We ran r²SCAN on ZrTa3Pt2Ge4 (space group Cm) and found that its average distance d_avg from Zr to the 8 nearest atoms is 2.888 Å and its average distance d_avg from Ta to the 8 nearest atoms is 2.829 Å. When Zr3TaPt2Ge4 (space group Cm) is calculated with r²SCAN, the average distance d_avg from Zr to the 8 nearest atoms is 2.904 Å and the average distance d_avg from Ta to the 8 nearest atoms is 2.855 Å. We ran r²SCAN on Hf2ZrRu3Co3Al3 (space group Imm2) and found that its average distance d_avg from Zr to the 8 nearest atoms is 2.658 Å.